Simulation summary

Crystal; Space group; Case; Method; Remark; Result; observed
GeSiO4; P21; -; GGA-PBEsol; -; calculated bandgap energy 4.41 eV; -
Hg₅S₃SeTe; R3m; (0001) in-plane biaxial strain of -1.5%; GGA-PBEsol; -; out-of-plane strain ε⊥ for the (0001) orientation 1.356 %; -
gallium nitride (GaN); -; (0001) in-plane biaxial strain of +3.6%; HSE06@PBE; -; calculated minimum direct energy gap 2.383 eV; unstrained GaN (P63mc): band gap = 3.39 eV (300 K)
Al₃InN₂As₂; P3m1; ordered P3m1 structure with 33% unlike-atom pairs; revPBE+D3(BJ); doubtful: it includes the strain energy of another functional's geometry; total energy with respect to the P3m1 configuration with 22% unlike-atom pairs 0.020 meV per atom; -
HfLu intermetallic; P6̄m2; -; MACE-MPA-0 (machine-learned potential); -; lowest optical-branch frequency at the BZ center (negative for an imaginary mode) 61.90 cm-1; -
Ti₂V₂Si₃Ge; Pmmm; -; GGA-PBEsol; -; atomic volume 13.8 Å³ per atom; -
magnesium cadmium zinc oxide (Mg₃CdZn₂O₆); Cm; (001) in-plane biaxial strain of -1.2%; PBEsol+D3; -; calculated minimum direct energy gap 1.516 eV; -
Nb₂Mo intermetallic; Fmmm; -; r2SCAN meta-GGA; -; "density of states N(E) averaged over approximately EF ± 0.2 eV 0.818 states/eV per atom; ⟨vF⟩ 6.389 10⁵ m/s"; -